DFT results

At the DFT (r2SCAN) level, tetragonal LaCu2P2 in I4/mmm, no. 139 shows a cell volume per atom of 17.1 Å³/atom.
According to DFT (r2SCAN), the (010) facet of perovskite calcium ferrate(IV) in Pnma, no. 62 has a specific surface energy of 1.21 J/m².
According to HSE06 with spin-orbit coupling, orthorhombic Rb2AuAs in Cmcm, no. 63 has an E_g,dir − E_g (HSE06+SOC) of 0.00 eV and a spin–orbit lowering of the HSE06 gap E_g of 0.08 eV.
At the r2SCAN, with independent particles level, tetragonal Li4AgAuSb2 in P-4m2, no. 115 (gap: HSE06, wavelength: 365, period: 100, width: 30, height: 150) shows a thin-film refractive index (n) at λ = 365 nm of 3.74 and a k_film(365 nm) of 2.62.
According to rev-vdW-DF2, hexagonal Li3(O2)F in P6_3/mmc, no. 194 has a density of 2.39 g/cm³ and an E_hull (compound itself excluded from the hull) of 27 meV per atom.
At the time-dependent r2SCAN level, orthorhombic TiMoB4 in Immm, no. 71 shows a TDDFT principal electron energy-loss peak position of 24.8 eV.
According to r2SCAN with spin-orbit coupling, rhombohedral tungsten(IV) selenide in R3m, no. 160 has a r2SCAN+SOC band gap of 0.80 eV. Experiment gives WSe2 (layer-type, P63/mmc) a band gap of 1.2 eV.
At the DFT (r2SCAN) level, GeSi6Se12S2 in I-4 shows a magnetization M of 0.00 μB/atom.
At the DFT (PBEsol) level, Co3BeSi4 in C2/m shows an electron-phonon-coupling-weighted log-average phonon energy of 26.3 meV, a London magnetic penetration depth of the defect-free crystal of 59 nm, a superconducting coherence length in the clean limit of 299 nm, a relative spread of the superconducting gap Δ_k across the Fermi surface of 53 % and a product λ⟨ω²⟩ of EPC constant and mean square phonon frequency of 481 meV².
According to DFT (r2SCAN), orthorhombic Hf2ZrN in Cmmm, no. 65 has a density of 10.88 g/cm³, an E_hull (compound itself excluded from the hull) of 6 meV per atom, an E_coh of 6.88 eV per atom and a density of states at the Fermi energy of 0.40 per eV per atom.
At the DFT (r2SCAN) level, orthorhombic Bi2Se2S in Pnma, no. 62 shows a formation enthalpy of -0.42 eV per atom.
According to DFT (r2SCAN), monoclinic ZrTi4Sn3O16 in Pc, no. 7 has a density of 5.45 g/cm³, an E_hull (compound itself excluded from the hull) of 23 meV per atom and an E_coh of 6.13 eV per atom.